BiSnSbO6 (P-31c), Al on Sn's site / r2SCAN with HSE06 band edges (remark: further charges may be stable) / zero phonon line (electron capture at charge 0): 3.23 eV / relaxation energy (electron capture at charge 0): 1.21 eV / mean phonon energy (electron capture at charge 0): 53 meV / lower bound on the Huang Rhys factor (electron capture at charge 0): 22.8 / classical barrier to nonradiative capture (electron capture at charge 0): 0.83 eV / emission peak if radiative (electron capture at charge 0): 2.01 eV
BaAl4O7 (Pnma), interstitial Al / r2SCAN with HSE06 band edges (remark: further charges may be stable) / zero phonon line (hole capture at charge +2): 3.73 eV / relaxation energy (hole capture at charge +2): 2.26 eV / emission peak if radiative (hole capture at charge +2): 1.48 eV / emission width at 300 K (hole capture at charge +2): 0.91 eV